{"formula": "reaction Si(OCH3)4(g) + SiH3N(CH3)2(g) → Si(N(CH3)2)(OCH3)3(g) + SiH3OCH3(g) (ligand exchange)", "xc": "PBE0-D3(BJ)//ωB97X-D3(BJ)", "remark": "not checked against measurements", "ΔrH(298 K) [kJ/mol]": 5.9}
{"formula": "Al(C2H5)2F + Zn(C2H5)2 → Al(C2H5)3 + Zn(C2H5)F (gas-phase ligand exchange)", "xc": "PW6B95-D3(BJ)//ωB97X-D3(BJ)", "remark": "not checked against measurements", "ΔrH(298 K) [kJ/mol]": 86.0}
{"formula": "Al(CH3)2Cl + SiH(CH3)3 → AlH(CH3)Cl + Si(CH3)4 (gas-phase ligand exchange)", "xc": "PW6B95-D3(BJ)//ωB97X-D3(BJ)", "remark": "not checked against measurements", "ΔrH(298 K) [kJ/mol]": 3.8}
{"formula": "the gas-phase oxidative addition Ru(CH2CHCHCH2)(CO)2 + H2O → RuH(CH2CHCHCH2)(OH)(CO)2", "xc": "r²SCAN-D4//ωB97X-D3(BJ)", "remark": "the same calculation in ωB97M-V missed its lab check on transition metals' reaction enthalpies; a species has a lower, rearranged form", "ΔrH(298 K) [kJ/mol]": -1.2}